Computed values

DFT-PBEsol predicts that a 2D sheet of Mo₃Se₄ has a theoretical band gap of 0.00 eV. PW91 gives a 2D sheet of TiSnS₄ (biaxial strain ε_∥ = -1.2%) a theoretical band gap of 0.00 eV. DFT-r2SCAN gives SrZrO3 in P4/mbm a theoretical band gap of 3.81 eV. HSE06@PBE gives GeSi₂ in Cm, no. 8 ([100] axis strained uniaxially by +1%) a theoretical band gap of 0.92 eV.